Simulation summary

near-interface In dangling bond back-bonded to two As and two O atoms at Al₂O₃ on In-terminated InAs(001), 1.0 Å into the InAs from interface 1, the upper cation-terminated (001) face of InAs against Al2O3, total charge 0, reaction: In-H → bare In + H in a nearby bond
functional: HSE06 + transition-state theory with a kT/h prefactor
remark: one path at one site in one model; the atom ends bonded to another, not bare; the bonds that change differ from those named; an end point may not be fully relaxed; more than one step, with one saddle converged; HSE06 and r2SCAN have different tops; not checked against measurements
log10 of the backward rate constant in s⁻¹, including ZPE correction, at 125 °C: 2.8
log10 of the backward rate constant in s⁻¹, including ZPE correction, at 400 °C: 7.2

SiO2 on Si(001) (model 2), Si dangling bond (backed by three Si, a centre of the Pb family) near the interface, 1.2 Å into the Si from interface 2, total charge 0, reaction: Si-H + NH3 → Si-NH2 + H2
functional: r2SCAN + transition-state theory with a kT/h prefactor
remark: one path at one site in one model; the bonds that change differ from those named; the products have a lower arrangement; not checked against measurements
log10 of the backward rate constant in s⁻¹, including ZPE correction, at 125 °C: 6.0
log10 of the backward rate constant in s⁻¹, including ZPE correction, at 400 °C: 9.1

•Ge≡Ge3 defect near the GeO₂/Ge(001) interface, 0.9 Å into the Ge from interface 1, total charge 0, reaction: Ge• + H2O → Ge-OH + H
functional: RPBE + transition-state theory with a kT/h prefactor
remark: one path at one site in one model; the bonds that change differ from those named; the released atom ends up bonded, not free; may include a change elsewhere in the stack; not checked against measurements
log10 of the backward rate constant in s⁻¹, including ZPE correction, at 125 °C: 10.9
log10 of the backward rate constant in s⁻¹, including ZPE correction, at 400 °C: 12.0

Si dangling bond with threefold C back-bonding near the nitrided SiO₂/4H-SiC interfaces on the polar c-plane faces, 0.7 Å into the 4H-SiC from interface 1, the Si face, (0001), of 4H-SiC against nitrided SiO2, total charge 0, reaction: Si-F + H2O → Si-OH + HF
functional: r2SCAN+rVV10 + transition-state theory with a kT/h prefactor
remark: one path at one site in one model; an end point may not be fully relaxed; not checked against measurements
log10 of the backward rate constant in s⁻¹, including ZPE correction, at 125 °C: -5.1
log10 of the backward rate constant in s⁻¹, including ZPE correction, at 400 °C: 2.5

O vacancy near the o-HfO₂(100)/a-SiO₂ interface, 5.0 Å into the amorphous SiO2 from interface 1, total charge 0, reaction: Si-Si + a free H atom → Si• + H-Si, or a bridge of H
functional: HSE06 + transition-state theory with a kT/h prefactor
remark: one path at one site in one model; an end point may not be fully relaxed; may include a change elsewhere in the stack; more than one step, with one saddle converged; the path dips below its end; not checked against measurements
log10 of the backward rate constant in s⁻¹, including ZPE correction, at 125 °C: -1.2
log10 of the backward rate constant in s⁻¹, including ZPE correction, at 400 °C: 4.8

O-vacancy defect near the Al₂O₃–In₀.₅Ga₀.₅As(001) (cation-terminated) interface, 5.8 Å into the amorphous Al2O3 from interface 1, the upper cation-terminated (001) face of In0.5Ga0.5As against Al2O3, total charge 0, reaction: the O vacancy + H2 → 2 H on its cations
functional: HISS + transition-state theory with a kT/h prefactor
remark: one path at one site in one model; not checked against measurements
log10 of the backward rate constant in s⁻¹, including ZPE correction, at 125 °C: -14.4
log10 of the backward rate constant in s⁻¹, including ZPE correction, at 400 °C: -3.0

a Si dangling bond (backed by two Si and one O) near the interface of HfSiO4 on Si(001), 0.7 Å into the Si from interface 1, the upper (001) face of Si against HfSiO4, total charge 0, reaction: Si-H + HCl → Si-Cl + H2
functional: HISS + transition-state theory with a kT/h prefactor
remark: one path at one site in one model; the products have a lower arrangement; not checked against measurements
log10 of the backward rate constant in s⁻¹, including ZPE correction, at 125 °C: -7.3
log10 of the backward rate constant in s⁻¹, including ZPE correction, at 400 °C: 1.2

vacant oxygen site near the boundary between amorphous Al₂O₃ and the (2̄01) face of β-phase Ga₂O₃, 3.1 Å into the amorphous Al2O3 from interface 1, total charge +2, reaction: H in the O vacancy + H on a nearby anion → the vacancy + H2
functional: HSE06 + transition-state theory with a kT/h prefactor
remark: one path at one site in one model; not checked against measurements
log10 of the backward rate constant in s⁻¹, including ZPE correction, at 125 °C: 10.4
log10 of the backward rate constant in s⁻¹, including ZPE correction, at 400 °C: 11.7